Computed values

cobalt nickel silicide CoNiSi (space group #62), (210) surface plane by RPBE => adsorption energy of C by RPBE 2.03 eV, adsorption energy of O by RPBE -0.14 eV, adsorption energy of C less that of O by RPBE 2.17 eV
GaNi₂Co₂FeMnGe (space group #115), (112) surface plane, slab: large by RPBE => adsorption energy of C by RPBE 1.56 eV, adsorption energy of O by RPBE -0.25 eV, adsorption energy of C less that of O by RPBE 1.81 eV
Nb₆AsSe₂ (space group #58) by RPBE (remark: +0.95 eV on another face) => adsorption energy of C by RPBE 0.69 eV
intermetallic Ni₄IrCu₉Ga₂ (space group #65) by RPBE (remark: relaxed again to a volume 8% larger than its try's) => adsorption energy of C by RPBE 2.43 eV